Computed values

We ran HSE06 hybrid DFT on Ba3LaO9Y3 (R3, no. 146) and found that its formation energy from the elements is -3.3 eV per atom.

We ran PBEsol+D3(BJ) on Au4Cs6KP4Rb (Cm, no. 8) (remark: doubtful: it includes the strain energy of another functional's geometry) and found that its formation energy from the elements is -0.4 eV per atom.

When Co3IrPd2Y8 (Pm, no. 6) is calculated with DFT (PBEsol), the formation energy from the elements is -0.4 eV per atom.

We ran mBEEF on AlAsGaN (Pmn2_1, no. 31) (remark: doubtful: it includes the strain energy of another functional's geometry) and found that its formation energy from the elements is -0.6 eV per atom.

When Be2Te3Zn (Cc, no. 9) is calculated with PBEsol+D3(BJ) (remark: doubtful: it includes the strain energy of another functional's geometry), the formation energy from the elements is -0.3 eV per atom.

We ran HSE06 hybrid DFT on Al3Ir2NiY3 (P-62m, no. 189) (remark: doubtful: it includes the strain energy of another functional's geometry) and found that its formation energy from the elements is -0.9 eV per atom.

When InGa4P4As (R3m) is calculated with r2SCAN+rVV10, the formation energy from the elements is -0.4 eV per atom.

When La5NbO12Ta (C2, no. 5) is calculated with BEEF-vdW (remark: doubtful: it includes the strain energy of another functional's geometry), the formation energy from the elements is -3.4 eV per atom.